Computed values

compound	symmetry	system	method	remark	result
ordered SrCuSc0.5Al0.5N	Imma	-	SevenNet-0 (machine-learned potential)	doubtful: it relaxed to a cell whose proportions differ from the given one's by over 8%	formation energy -0.53 eV per atom
Ir4Cu3O12	Im-3	neutral interstitial iridium (Ir_i), 38 atoms per supercell	hybrid DFT (HSE06)	doubtful: the run may have ended in a false, metastable or unconverged electronic or spin state	density of states within about 0.4 eV of the Fermi level 0.330 states/eV per atom
(100)-oriented Ba2CdB2O6 surface	C2/m	4.2 Å slab	MACE-MPA-0 (machine-learned potential)	-	surface energy 0.77 J/m²
Ta2VFe3	R-3m	zirconium substituting for vanadium (Zr_V), 1 in every 4 substituted	PET-OMat-S (machine-learned potential)	-	substitution energy 1.37 eV
CsB3H3	Fm-3m	silicon substituting for boron (SiB), 1 in every 24 substituted	DFT-LDA	doubtful: it includes the strain energy of another functional's geometry	substitution energy 3.44 eV
CaRuAsF	P4/nmm	(100) surface, 6.0 Å film	hybrid DFT (HSE06)	-	density of states within about 0.2 eV of the Fermi level 0.150 states/eV per atom
K3CaHP2O8	C2/m	neutral oxygen-site vacancy (VO) (3-fold site), 30-atom supercell, referenced to the pure elements	DFT-LDA	doubtful: it includes the strain energy of another functional's geometry	formation energy 5.41 eV
BaSiO3	P212121	vanadium substituting for silicon, 1 in every 8 substituted	hybrid DFT (HSE06)	-	lattice constant a 4.572 Å; lattice constant b 5.640 Å; lattice constant c 12.64 Å; mean distance from the doped site to its 4 nearest neighbours 1.786 Å; change in volume per atom 0.688 %
ordered In0.25Ga0.5Al0.25As	I-42m	neutral aluminum-site vacancy (VAl), 32-atom supercell, referenced to the pure elements	DFT (r2SCAN)	-	formation energy 4.10 eV
Y2TaPt4Ge3	C222	Au substituting for Pt (site 3 of 3), 1 in 12	DFT (r2SCAN)	-	substitution energy 1.51 eV
(100)-oriented Sr2Pt2Pd2P3 surface	I-4m2	8.3 Å slab	r2SCAN+D3(BJ)-ATM	-	work function 3.88 eV
AuAlS2	R-3m	-	WC	-	electron effective mass 0.30 electron masses